Calculated properties

r2SCAN run on Co2MnSe4 (space group C2/m) finished: phonon free energy Fph(50 K) = 31 meV per atom, phonon free energy Fph(100 K) = 28 meV per atom, phonon free energy Fph(200 K) = 10 meV per atom, phonon free energy Fph(298 K) = -18 meV per atom, phonon free energy Fph(600 K) = -149 meV per atom, phonon free energy Fph(1000 K) = -382 meV per atom
r2SCAN+rVV10 run on GeP (space group R-3m, no. 166) finished: phonon free energy Fph(50 K) = 44 meV per atom, phonon free energy Fph(100 K) = 41 meV per atom, phonon free energy Fph(200 K) = 27 meV per atom, phonon free energy Fph(298 K) = 3 meV per atom, phonon free energy Fph(600 K) = -111 meV per atom, phonon free energy Fph(1000 K) = -320 meV per atom
r2SCAN run on LaNaO4Ti (space group P4/nmm, no. 129) finished: phonon free energy Fph(50 K) = 57 meV per atom, phonon free energy Fph(100 K) = 55 meV per atom, phonon free energy Fph(200 K) = 44 meV per atom, phonon free energy Fph(298 K) = 23 meV per atom, phonon free energy Fph(600 K) = -76 meV per atom, phonon free energy Fph(1000 K) = -264 meV per atom
r2SCAN+rVV10 run on In6Se7 (space group P2_1/m, no. 11) finished: phonon free energy Fph(50 K) = 20 meV per atom, phonon free energy Fph(100 K) = 13 meV per atom, phonon free energy Fph(200 K) = -14 meV per atom, phonon free energy Fph(298 K) = -54 meV per atom, phonon free energy Fph(600 K) = -219 meV per atom, phonon free energy Fph(1000 K) = -497 meV per atom
r2SCAN run on Fe2Se3 (space group C2/m, no. 12) finished: phonon free energy Fph(50 K) = 24 meV per atom, phonon free energy Fph(100 K) = 19 meV per atom, phonon free energy Fph(200 K) = -4 meV per atom, phonon free energy Fph(298 K) = -38 meV per atom, phonon free energy Fph(600 K) = -188 meV per atom, phonon free energy Fph(1000 K) = -446 meV per atom
r2SCAN+rVV10 run on SSb2Te2 (space group R-3m, no. 166) finished: phonon free energy Fph(50 K) = 18 meV per atom, phonon free energy Fph(100 K) = 10 meV per atom, phonon free energy Fph(200 K) = -19 meV per atom, phonon free energy Fph(298 K) = -61 meV per atom, phonon free energy Fph(600 K) = -232 meV per atom, phonon free energy Fph(1000 K) = -519 meV per atom
r2SCAN run on Fe3GeSn (space group R-3m, no. 166) finished: phonon free energy Fph(50 K) = 32 meV per atom, phonon free energy Fph(100 K) = 29 meV per atom, phonon free energy Fph(200 K) = 12 meV per atom, phonon free energy Fph(298 K) = -16 meV per atom, phonon free energy Fph(600 K) = -145 meV per atom, phonon free energy Fph(1000 K) = -375 meV per atom
r2SCAN run on Pd3S2 (space group R32) finished: phonon free energy Fph(50 K) = 32 meV per atom, phonon free energy Fph(100 K) = 29 meV per atom, phonon free energy Fph(200 K) = 10 meV per atom, phonon free energy Fph(298 K) = -19 meV per atom, phonon free energy Fph(600 K) = -150 meV per atom, phonon free energy Fph(1000 K) = -384 meV per atom
r2SCAN+rVV10 run on Ba2InLaS5 (space group Cmc2_1, no. 36) finished: phonon free energy Fph(50 K) = 29 meV per atom, phonon free energy Fph(100 K) = 24 meV per atom, phonon free energy Fph(200 K) = 3 meV per atom, phonon free energy Fph(298 K) = -29 meV per atom, phonon free energy Fph(600 K) = -171 meV per atom, phonon free energy Fph(1000 K) = -418 meV per atom
r2SCAN run on Cu2GeS2Se (space group Imm2, no. 44) finished: phonon free energy Fph(50 K) = 34 meV per atom, phonon free energy Fph(100 K) = 30 meV per atom, phonon free energy Fph(200 K) = 12 meV per atom, phonon free energy Fph(298 K) = -18 meV per atom, phonon free energy Fph(600 K) = -149 meV per atom, phonon free energy Fph(1000 K) = -382 meV per atom
r2SCAN+U+rVV10 run on B2F8V (space group C2/m, no. 12) finished: phonon free energy Fph(50 K) = 85 meV per atom, phonon free energy Fph(100 K) = 82 meV per atom, phonon free energy Fph(200 K) = 72 meV per atom, phonon free energy Fph(298 K) = 55 meV per atom, phonon free energy Fph(600 K) = -29 meV per atom, phonon free energy Fph(1000 K) = -193 meV per atom
r2SCAN run on Ba2O6SbZn (space group R-3m, no. 166) finished: phonon free energy Fph(50 K) = 51 meV per atom, phonon free energy Fph(100 K) = 49 meV per atom, phonon free energy Fph(200 K) = 35 meV per atom, phonon free energy Fph(298 K) = 12 meV per atom, phonon free energy Fph(600 K) = -96 meV per atom, phonon free energy Fph(1000 K) = -297 meV per atom
r2SCAN run on CdZn4S5 (space group P3m1) finished: phonon free energy Fph(50 K) = 37 meV per atom, phonon free energy Fph(100 K) = 33 meV per atom, phonon free energy Fph(200 K) = 16 meV per atom, phonon free energy Fph(298 K) = -11 meV per atom, phonon free energy Fph(600 K) = -137 meV per atom, phonon free energy Fph(1000 K) = -363 meV per atom
r2SCAN run on AlGeNa (space group P4/nmm, no. 129) finished: phonon free energy Fph(50 K) = 33 meV per atom, phonon free energy Fph(100 K) = 30 meV per atom, phonon free energy Fph(200 K) = 12 meV per atom, phonon free energy Fph(298 K) = -16 meV per atom, phonon free energy Fph(600 K) = -145 meV per atom, phonon free energy Fph(1000 K) = -374 meV per atom
r2SCAN run on O6Si2Sn (space group C2/c, no. 15) finished: phonon free energy Fph(50 K) = 94 meV per atom, phonon free energy Fph(100 K) = 93 meV per atom, phonon free energy Fph(200 K) = 87 meV per atom, phonon free energy Fph(298 K) = 75 meV per atom, phonon free energy Fph(600 K) = 7 meV per atom, phonon free energy Fph(1000 K) = -134 meV per atom
r2SCAN run on FNpO4P (space group P2_1/c, no. 14) finished: phonon free energy Fph(50 K) = 79 meV per atom, phonon free energy Fph(100 K) = 77 meV per atom, phonon free energy Fph(200 K) = 67 meV per atom, phonon free energy Fph(298 K) = 50 meV per atom, phonon free energy Fph(600 K) = -37 meV per atom, phonon free energy Fph(1000 K) = -204 meV per atom
r2SCAN run on Ta4AlC3 (space group P63/mmc) finished: phonon free energy Fph(50 K) = 64 meV per atom, phonon free energy Fph(100 K) = 62 meV per atom, phonon free energy Fph(200 K) = 50 meV per atom, phonon free energy Fph(298 K) = 31 meV per atom, phonon free energy Fph(600 K) = -63 meV per atom, phonon free energy Fph(1000 K) = -244 meV per atom
r2SCAN+U run on F4MgNi (space group I4_1md, no. 109) finished: phonon free energy Fph(50 K) = 57 meV per atom, phonon free energy Fph(100 K) = 56 meV per atom, phonon free energy Fph(200 K) = 47 meV per atom, phonon free energy Fph(298 K) = 31 meV per atom, phonon free energy Fph(600 K) = -59 meV per atom, phonon free energy Fph(1000 K) = -235 meV per atom
r2SCAN run on BaSn3 (space group P6_3/mmc, no. 194) finished: phonon free energy Fph(50 K) = 13 meV per atom, phonon free energy Fph(100 K) = 4 meV per atom, phonon free energy Fph(200 K) = -31 meV per atom, phonon free energy Fph(298 K) = -77 meV per atom, phonon free energy Fph(600 K) = -264 meV per atom, phonon free energy Fph(1000 K) = -573 meV per atom
r2SCAN+U run on tavorite FO4PV finished: phonon free energy Fph(50 K) = 89 meV per atom, phonon free energy Fph(100 K) = 88 meV per atom, phonon free energy Fph(200 K) = 81 meV per atom, phonon free energy Fph(298 K) = 69 meV per atom, phonon free energy Fph(600 K) = -2 meV per atom, phonon free energy Fph(1000 K) = -148 meV per atom
r2SCAN+rVV10 run on AsSbSnZn (space group I2_12_12_1, no. 24) finished: phonon free energy Fph(50 K) = 25 meV per atom, phonon free energy Fph(100 K) = 20 meV per atom, phonon free energy Fph(200 K) = -4 meV per atom, phonon free energy Fph(298 K) = -39 meV per atom, phonon free energy Fph(600 K) = -190 meV per atom, phonon free energy Fph(1000 K) = -450 meV per atom
r2SCAN run on F6PdY (space group P-1, no. 2) finished: phonon free energy Fph(50 K) = 47 meV per atom, phonon free energy Fph(100 K) = 44 meV per atom, phonon free energy Fph(200 K) = 29 meV per atom, phonon free energy Fph(298 K) = 5 meV per atom, phonon free energy Fph(600 K) = -107 meV per atom, phonon free energy Fph(1000 K) = -314 meV per atom
r2SCAN+rVV10 run on CaCl2·2H2O (space group Pbcn, no. 60) finished: phonon free energy Fph(50 K) = 159 meV per atom, phonon free energy Fph(100 K) = 156 meV per atom, phonon free energy Fph(200 K) = 144 meV per atom, phonon free energy Fph(298 K) = 125 meV per atom, phonon free energy Fph(600 K) = 37 meV per atom, phonon free energy Fph(1000 K) = -126 meV per atom
r2SCAN run on Ag7In (space group Fm-3m, no. 225) finished: phonon free energy Fph(50 K) = 18 meV per atom, phonon free energy Fph(100 K) = 11 meV per atom, phonon free energy Fph(200 K) = -18 meV per atom, phonon free energy Fph(298 K) = -59 meV per atom, phonon free energy Fph(600 K) = -228 meV per atom, phonon free energy Fph(1000 K) = -512 meV per atom